Calculated properties

compound & system & functional & remark & C_Q(¹⁷O) [MHz] \\
\hline
amorphous InGaZnO4 of low density (5.24 g/cm³) & O atom (bonded to 2 In and 2 Zn at 1.91 to 2.22 Å), defect-free, quenched sample 4 & r²SCAN with semicore states & such values missed their lab check; a learned potential made the glass & 2.74 \\